Simulation summary

bare TiN(100), reaction [C3H4F3S]* + MoO2Cl2 → Cl* + [C3H4F3S]MoO2Cl at a full inhibitor layer of CF3C2H4SH (bound by CF3C2H4SH → C3H4SF3* + ½ H2; 5.6 per nm²), 1.78 nm² cell; optB88-vdW//r2SCAN+rVV10 (remark: not checked against measurements; other bonds change too); reaction energy (from the separated reactants to the separated products) 0.37 eV
bare W(110) slab, reaction [C8H17O3P]H* + HfCl4 → [C8H17O3P]HfCl3* + HCl at a full inhibitor layer of octylphosphonic acid (bound by OctPO3H2 → PC8H18O3* + ½ H2; 5.4 per nm²), less one molecule per cell,, 1.48 nm² supercell; r2SCAN+rVV10 (remark: not checked against measurements; the reference layer relaxed to a lower form; the top may be a constrained point on the way into the layer); transition-state energy (relative to the separated reactants) 2.61 eV
bare Ru(0001) slab, reaction CoCp2 → Co(C5H5)* + C5H5* (CoCp2 = bis(cyclopentadienyl)cobalt) at a full inhibitor layer of bis(dimethylamino)dimethylsilane (bound by SiMe2(NMe2)2 → SiC6H17N2* + ½ H2; 1.9 per nm²), 1.57 nm² supercell; rev-vdW-DF2//r2SCAN+rVV10 (remark: not checked against measurements; from a constrained structure, not a true saddle; the inhibitors move aside, over an unknown barrier); transition-state energy (relative to the separated reactants) 0.49 eV; activation barrier (from the adsorbed state) 1.14 eV; shift of the transition-state energy by the inhibitor (inhibited less uninhibited surface, each at its best site) 1.52 eV
bare Cu(111), reaction CoCp(CO)2 → Co(C5H5)(CO)* + CO* (CoCp(CO)2 = dicarbonyl(cyclopentadienyl)cobalt), 0.88 nm² cell; r2SCAN+rVV10 (remark: not checked against measurements; a structure isn't fully relaxed); reaction energy (from the separated reactants to the adsorbed products) -1.54 eV
non-crystalline HfO2 with an areal fluorine density of 6.7 atoms nm⁻², reaction MoCl5 → MoCl4* + Cl* at a full inhibitor layer of butanethiol (bound by BuSH + F* → C4H9S* + HF; 4.2 per nm²), less one molecule per cell,, 1.19 nm² supercell; HSE06-D3(BJ)//r2SCAN+rVV10 (remark: not checked against measurements; in the adsorbed product the ligand only bridges to the surface; one patch of a glass that a learned potential made; the slab has a lower form); reaction energy (from the separated reactants to the adsorbed products) -0.52 eV
a-SiO2 (4.1 OH/nm²), reaction RuCpEt(CO)2 → Ru(C5H5)Et(CO)* + CO (RuCpEt(CO)2 = dicarbonyl(cyclopentadienyl)(ethyl)ruthenium) at a full inhibitor layer of acetic acid (bound by AcOH + OH* → C2H3O2* + H2O; 3.4 per nm²), 1.45 nm² supercell; r2SCAN+rVV10 (remark: not checked against measurements; one patch of a glass that a learned potential made; the slab has a lower form); reaction energy (from the separated reactants to the adsorbed products) 1.50 eV
bare Mo(110), reaction C8H20NSi* + H2 → SiMe2(nBu)(NMe2) + H* at a full inhibitor layer of butyl(dimethylamino)dimethylsilane (bound by SiMe2(nBu)(NMe2) → SiC8H20N* + ½ H2; 2.0 per nm²), 1.54 nm² cell; rev-vdW-DF2//r2SCAN+rVV10 (remark: r2SCAN+rVV10 missed its lab check on layers' densities and losses); reaction energy (from the separated reactants to the adsorbed products) -0.47 eV; reaction energy (from the separated reactants to the separated products) 0.52 eV; desorption energy of the gaseous product 0.98 eV
(0001) facet of hexagonal La2O3 bearing 10.0 hydroxyl (OH) groups per square nanometer, MoO2Cl2 adsorbed on a full inhibitor layer of aniline (bound by aniline + OH* → C6H6N* + H2O; 3.3 per nm²), less one molecule per cell,, 1.20 nm² supercell; transition-state theory on optB88-vdW//r2SCAN+rVV10 (remark: not checked against measurements; the slab has a lower form; the surface has many forms, and lower ones may exist; with estimated vibrations); Arrhenius activation energy of molecular desorption (400 °C) 1.51 eV; log10 of the rate constant of molecular desorption in s⁻¹ (250 °C) 3.8; log10 of the rate constant of molecular desorption in s⁻¹ (400 °C) 7.1; log10 of the rate constant of molecular desorption in s⁻¹ (550 °C) 9.1